RaSnWO6 (P2_1/m, #11) was studied in r²SCAN, where its calculated E_g equals 3.67 eV.
Within r²SCAN, BaCa2MnPHF4(0001) (R-3m, #166) is found to have an E_vac − E_VBM of 3.26 eV.
La2MgCo4 (Cmmm, #65) was studied in r²SCAN (remark: the magnetic order is undecided), where its net spin moment equals 0.92 μ_B/atom.
Within r²SCAN+rVV10, NiCuAuSe (I4/mmm, #139) is found to have a ΔE_f of -0.05 eV atom⁻¹.
LiFeAlH6 (P312, #149) was studied in HSE, where its calculated E_g equals 3.81 eV.
chalcopyrite BeSiAs2 (I-42d) was studied in diffusion Monte Carlo on cohesion (with LDA's fixed nodes), where its DMC cohesive energy equals 3.76 eV atom⁻¹.
B4 MgSe was studied in r²SCAN, where its structural energy difference, rocksalt (RS) minus this structure equals 11 meV per atom.
CeCoB4 (P4/mmm, #123) was studied in r²SCAN, where its B_0 equals 200 GPa.
LiCuMgCrO4 (P2/m, #10) was studied in r²SCAN+U, where its shear elastic modulus equals 105 GPa and its elastic modulus equals 262 GPa.
Within r²SCAN+U, Mg3VO4 (P2/c, #13) is found to have a net spin moment of 0.00 μ_B/atom.
Cu2NiCl6 (C2/m, #12) was studied in r²SCAN+U, where its shear elastic modulus equals 16 GPa and its elastic modulus equals 39 GPa.
Within r²SCAN+rVV10, MgSn2P2 (P-3m1, #164) is found to have a volume per atom of 22.2 Å^3/atom.
Hf2MnZn3 (R-3m, #166) was studied in r²SCAN, where its maximum atomic magnetic moment μ_max equals 3.50 Bohr magnetons, its saturation magnetization equals 0.09 T, its absolute DOS spin polarization at E_F equals 5 % and its E(lowest non-FM order) − E(FM) equals -184.6 meV per magnetic atom.
CdBeO2 (P4_12_12, #92) was studied in r²SCAN, where its net spin moment equals 0.00 μ_B/atom.
Within r²SCAN, LaAlSi2 (P3m1, #156) is found to have a ΔE_f of -0.47 eV atom⁻¹.
Within r²SCAN, BaMg3O4 (P4/nmm, #129) is found to have a volume per atom of 12.7 Å^3/atom.
AlTaO4 (Cm, #8) (spin polarisation off) was studied in r²SCAN, where its ΔE_f equals -3.02 eV atom⁻¹.
HfAl3Si (I-4m2, #119) was studied in r²SCAN, where its volume per atom equals 16.9 Å^3/atom.
Within r²SCAN+U, MnGeBO5 (Cmme, #67) is found to have a net spin moment of 0.00 μ_B/atom.
Within r²SCAN, VWSn2 (P2/c, #13) is found to have a calculated E_g of 0.00 eV.
InMo2O2 (R-3m) was studied in r²SCAN, where its ΔE_f equals -1.21 eV atom⁻¹.
Within r²SCAN+U, Fe2MoO6 (Pm, #6) is found to have a maximum atomic magnetic moment μ_max of 3.84 Bohr magnetons, a saturation magnetization of 0.00 T and an E(lowest non-FM order) − E(FM) of -200.2 meV per magnetic atom.
Within r²SCAN+U, MgCo2O3 (Immm, #71) is found to have a crystal density of 5.51 g/cm^3 and an E_hull (compound itself excluded from the hull) of 0 meV per atom.
Within r²SCAN+rVV10, ScAg3Sb2 (P4mm, #99) is found to have a crystal density of 7.80 g/cm^3, an E_hull (compound itself excluded from the hull) of 30 meV per atom, a cohesion energy of 3.57 eV atom⁻¹ and a total density of states (TDOS) at E_F of 0.25 per eV per atom.